Calculated properties

wurtzite-phase Al₀.₇₅Y₀.₂₅N (0001) layer between two grounded Ta-terminated TaC (111) contacts, ordered-alloy slab of 8 cation planes, minority cations forming zigzag chains, NaCl-structure TaC strained to fit the slab, abrupt single-domain approximation, interface where the polarization points into the slab by r²SCAN+rVV10 (remark: not checked against measurements; the electrode is strained by up to 6.2%) → areal density of contacts from the film's N to the electrode's Ta 10.7 per nm², shortest length of contacts from the film's N to the electrode's Ta 2.05 Å, mean length of contacts from the film's N to the electrode's Ta 2.09 Å, areal density of contacts from the film's Al to the electrode's Ta 24.2 per nm², shortest length of contacts from the film's Al to the electrode's Ta 3.16 Å, mean length of contacts from the film's Al to the electrode's Ta 3.25 Å